According to r2SCAN with spin-orbit coupling, by independent particles and with the shift to r2SCAN+rVV10's gap, at long wavelengths, AuBi<sub>2</sub>GeSe<sub>5</sub> (P2/m, monoclinic) (gap: own, wavelength: 589, thickness: 500) has a long-wave refractive index by independent particles with spin-orbit coupling of 5.20 and a long-wave birefringence by independent particles with spin-orbit coupling of 0.981.